Calculated properties

K2BaOsO5 (Immm) by HSE06 => computed least direct gap 1.44 eV
C$_4$LaSr (C2/m, no. 12) by r2SCAN (remark: metallic, and in good metals electrons carry most of the heat) => bulk over shear modulus 2.14, longitudinal sound speed 5.27 km/s, transverse sound speed 2.83 km/s, mean sound speed 3.16 km/s, Debye temperature 359 K, minimum lattice thermal conductivity 0.89 W/(m K)
AsBaKS$_4$ (P2$_1$/m, no. 11) by r2SCAN+rVV10 => quadrupole coupling size (Ba) 40.9 MHz, highest NQR line (Ba) 20.5 MHz, field gradient Vzz (As) 3.29 ×10²¹ V/m², field gradient's asymmetry (As) 0.01, quadrupole coupling size (As) 24.8 MHz, highest NQR line (As) 12.4 MHz
Ca3Ge2Si2 (C2/m) by r2SCAN => nearest neighbours (Ge–Si) 2.39 Å, nearest neighbours (Ca–Si) 2.96 Å
Na2Pu2TiSe6 (C2/m) by r2SCAN+rVV10 => computed band gap with spin-orbit coupling 0.00 eV
CoSn$_2$Ta$_6$ (P-62m, no. 189) by r2SCAN => volume 17.9 Å³/atom
D022 hafnium trialuminide (I4/mmm, no. 139) by r2SCAN => field gradient Vzz (Hf) -11.5 ×10²¹ V/m², field gradient's asymmetry (Hf) 0.00, quadrupole coupling size (Hf) 938 MHz, highest NQR line (Hf) 201 MHz
C$_{16}$H$_{14}$I$_2$N$_2$ (P2$_1$/c, no. 14) by r2SCAN+rVV10 => electrons per atom (filled shells, C 2p) 2.8, band centre from the valence band top (filled shells, C 2p) -4.70 eV, electrons per atom (filled shells, H 1s) 0.7, band centre from the valence band top (filled shells, H 1s) -5.49 eV, electrons per atom (filled shells, N 2p) 3.5, band centre from the valence band top (filled shells, N 2p) -3.07 eV